With DFT (PBEsol), we obtain for the band of the C-C stretch of CH bonded to two C and Ru (mixed with the skeletal bend at CH bonded to two C and Ru; C-C stretch of CH2 bonded to two C; the lower in wavenumber of 2 such; one mode per cell) at the reacting site after the step Ru(chd)(CO)3 → Ru(chd)(CO)2* + CO (chd = 1,3-cyclohexadiene) on β-Si3N4(0001) (NH2: 6.0 nm⁻², NH: 6.0 nm⁻²) (cell area 1.5 nm²) (remark: such values missed their lab check in r2SCAN+rVV10; the product may have lower forms) a harmonic wavenumber of 998 cm-1.
Calculations on the band of the C-H stretch of CH2 bonded to two C (mixed with the symmetric C-H stretch of CH2 bonded to two C; one mode per cell) at the reacting site after the step O-H* + Ir(MeCp)(chd) → O-Ir(chd)* + MeCpH (chd = 1,3-cyclohexadiene) on α-cristobalite SiO2(101) with 4.9 single silanols per nm² (1.6 nm² cell) with rev-vdW-DF2 (remark: such values missed their lab check in r2SCAN+rVV10; the product may have lower forms) yield a harmonic wavenumber of 2925 cm-1.
Calculations on the band of the Ge-O stretch of OH bonded to Ge (2 modes per cell) at the reacting site after the step O-H* + Hf(NEtMe)4 → O-Hf(NEtMe)3* + HNEtMe on Ge(100)-(2×1), with one OH and one H on each dimer, and every OH on the same side of the row (1.3 nm² cell) with rev-vdW-DF2 (remark: the product may have lower forms) yield a harmonic wavenumber (intensity-weighted mean) of 624 cm-1.
With rev-vdW-DF2, we obtain for the band of the symmetric stretch of H bonded to Ge and Si (one mode per cell) at the reacting site after the step Ge2H6(g) → Ge2H5* + H* (at the two atoms of one dimer (bare Ge and bare Ge)) on (2×1) reconstruction of clean Si(001) (cell area 2.4 nm²) (remark: the product may have lower forms) a harmonic wavenumber of 878 cm-1.